Simulation summary

crystal  symmetry  case  functional  zero-frequency IPA refractive index n(0) including spin–orbit interaction  independent-particle birefringence in the long-wavelength limit including SOC
demicheleite-(Cl) (BiClS)  -  gap: HSE06, wavelength: 900, thickness: 500  PBE with spin-orbit coupling, by independent particles and with the shift to HSE06's gap, at long wavelengths  2.91  0.256
Ag3Bi2Cs3  R-3m  gap: HSE06, wavelength: 589, thickness: 500  PBE with spin-orbit coupling, by independent particles and with the shift to HSE06's gap, at long wavelengths  3.00  0.112
I6Mg2Zr  P3m1  gap: HSE06, wavelength: 589, thickness: 500  PBE with spin-orbit coupling, by independent particles and with the shift to HSE06's gap, at long wavelengths  2.74  0.589
scheelite-type AgO4Re  -  gap: HSE06, wavelength: 1550, thickness: 500  r2SCAN with spin-orbit coupling, by independent particles and with the shift to HSE06's gap, at long wavelengths  2.17  0.034